First-principles data

compound, space group, functional, result
La2CuAu3Ge4, P-4m2, r²SCAN, field gradient Vzz (La) 4.57 ×10²¹ V/m²; field gradient's asymmetry (La) 0.00; quadrupole coupling size (La) 22.8 MHz; highest NQR line (La) 4.88 MHz; field gradient Vzz (Cu) -1.70 ×10²¹ V/m²; field gradient's asymmetry (Cu) 0.00
CsFeIO₆, "P312, #149", r²SCAN, field gradient Vzz (I) -4.76 ×10²¹ V/m²; field gradient's asymmetry (I) 0.99; quadrupole coupling size (I) 79.1 MHz; highest NQR line (I) 21.0 MHz; field gradient Vzz (O) 12.9 ×10²¹ V/m²; field gradient's asymmetry (O) 0.39
PbBi₂Ta₂O₉, "Cmcm, #63", r²SCAN, field gradient Vzz (Ta) -6.65 ×10²¹ V/m²; field gradient's asymmetry (Ta) 0.39; quadrupole coupling size (Ta) 510 MHz; highest NQR line (Ta) 108 MHz
Ca₉In₃N₂, "P3̄m1, #164", r²SCAN, field gradient Vzz (N) -0.58 ×10²¹ V/m²; field gradient's asymmetry (N) 0.09; quadrupole coupling size (N) 0.288 MHz; highest NQR line (N) 0.222 MHz
ScCoNiP₂, "I4̄m2, #119", r²SCAN, field gradient Vzz (Sc) -0.66 ×10²¹ V/m²; field gradient's asymmetry (Sc) 0.00; quadrupole coupling size (Sc) 3.53 MHz; highest NQR line (Sc) 0.756 MHz; field gradient Vzz (Co) -4.33 ×10²¹ V/m²; field gradient's asymmetry (Co) 0.00
Ba₂CuO₂Br, "R3̄m, #166", r2SCAN+rVV10, field gradient Vzz (Ba) 14.9 ×10²¹ V/m²; field gradient's asymmetry (Ba) 0.00; quadrupole coupling size (Ba) 85.2 MHz; highest NQR line (Ba) 42.6 MHz; field gradient Vzz (Cu) -10.5 ×10²¹ V/m²; field gradient's asymmetry (Cu) 0.00
MgNiZn₄, "Pmma, #51", r²SCAN, field gradient Vzz (Mg) -0.66 ×10²¹ V/m²; field gradient's asymmetry (Mg) 1; quadrupole coupling size (Mg) 3.17 MHz; highest NQR line (Mg) 0.838 MHz; field gradient Vzz (Ni) -0.84 ×10²¹ V/m²; field gradient's asymmetry (Ni) 0.92
Mg2NiCuGa4, Amm2, r²SCAN, field gradient Vzz (Ni) 1.13 ×10²¹ V/m²; field gradient's asymmetry (Ni) 0.89; quadrupole coupling size (Ni) 4.42 MHz; highest NQR line (Ni) 2.48 MHz; field gradient Vzz (Cu) -1.20 ×10²¹ V/m²; field gradient's asymmetry (Cu) 0.73
Co₂Rh₂Pt, "C2/m, #12", r²SCAN, field gradient Vzz (Co) -1.95 ×10²¹ V/m²; field gradient's asymmetry (Co) 0.73; quadrupole coupling size (Co) 19.8 MHz; highest NQR line (Co) 4.01 MHz; field gradient Vzz (Rh) -1.38 ×10²¹ V/m²; field gradient's asymmetry (Rh) 0.22
C₁₄H₁₈Cl₂N₂Pt, "P2₁/c, #14", r2SCAN+rVV10, field gradient Vzz (N) -3.12 ×10²¹ V/m²; field gradient's asymmetry (N) 0.18; quadrupole coupling size (N) 1.54 MHz; highest NQR line (N) 1.23 MHz; field gradient Vzz (Cl) 21.2 ×10²¹ V/m²; field gradient's asymmetry (Cl) 0.12
Cs₂NaAlCl₆, "Fm3̄m, #225", r2SCAN+rVV10, field gradient Vzz (Cs) 0.00 ×10²¹ V/m²; field gradient Vzz (Na) 0.00 ×10²¹ V/m²; field gradient Vzz (Al) 0.00 ×10²¹ V/m²; field gradient Vzz (Cl) 11.4 ×10²¹ V/m²; field gradient's asymmetry (Cl) 0.00; quadrupole coupling size (Cl) 22.4 MHz
Sr₂SeBr₂F, "Ibam, #72", r2SCAN+rVV10, field gradient Vzz (Sr) 2.26 ×10²¹ V/m²; field gradient's asymmetry (Sr) 0.16; quadrupole coupling size (Sr) 16.7 MHz; highest NQR line (Sr) 2.77 MHz; field gradient Vzz (Se) 54.6 ×10²¹ V/m²; field gradient's asymmetry (Se) 0.10